DFT results

Substitutional Ir on the Ru site (IrRu) in KRuO3 in R-3m (on 1 of 8 sublattice sites) was studied in r²SCAN-L (remark: doubtful: it includes the strain energy of another functional's geometry), where its substitution energy equals 1.59 eV. The (101) surface of CsCuF3 in P4/mbm (6.7 Å film) was studied in r2SCAN, where its ionization energy equals 6.03 eV.